Calculated properties

We ran PBEsol on the (11-20) surface of FeCo3Ni4 [R3m] (4.9 Å film) and found that its total magnetic moment per atom is 1.4 μB/atom. When MgHgZnTe3 [Cm, monoclinic] is calculated with BEEF-vdW, the direction-averaged hole mass mh (harmonic mean) is 0.198 mₑ. We ran evGW0@PBEsol on a sheet of Bi2S2Te [R3m] (1 layer) and found that its calculated band gap Eg is 1.8 eV. We ran r2SCAN+D3(BJ)-ATM+SOC on the (001) surface of AgAl [P21/m] (19.9 Å film) and found that its DOS near EF (about ±0.2 eV) is 0.242 states/eV per atom. When V_W (q = 0) (site 4 of 6) in HfTiW14 [Cmmm, orthorhombic] (32-atom cell) is calculated with r²SCAN, the mean outward displacement of first-shell atoms from the defect site is -0.029 angstrom and the largest displacement magnitude among host-lattice atoms is 0.036 angstrom. We ran r²SCAN on Co substituting for Cu in MoCuAl4 [P4/mmm] (1 in 4) and found that its substitution energy E_sub is 0.1 eV. We ran r2SCAN+SOC on Sn_Bi in LaPd6Bi [P4/mmm, tetragonal] (1 in 4) (remark: doubtful: it includes the strain energy of another functional's geometry) and found that its substitution energy E_sub is -1.2 eV. We ran PBEsol+DMFT on MnNiSe2S2 [Cm, monoclinic] and found that its largest paramagnetic-state d-shell local moment at long times is 2.766 Bohr magnetons and its maximum short-time (τ = 0) d-shell moment is 3.083 Bohr magnetons. When the (001) surface of Li2O [P42/mnm] (4.6 Å film) is calculated with r²SCAN, the valence band maximum below the vacuum level is 4.8 eV. We ran HSE06 on V_Cd (q = 0) (site 3 of 3) in Cd3Hg3S5Se [P1, triclinic] (36-atom cell) and found that its calculated max. energy gap near EF is 1.163 eV and its calculated energy gap between occupied and unoccupied states is 0.000 eV. When a (001)-oriented rubidium tetrabromoaurate surface [P2_1/c, monoclinic] (4.4 Å film) is calculated with sX-LDA, the valence band maximum below the vacuum level is 7.3 eV. When cesium hexafluorobromate [R-3, rhombohedral] is calculated with B1WC, the calculated band gap Eg is 5.4 eV.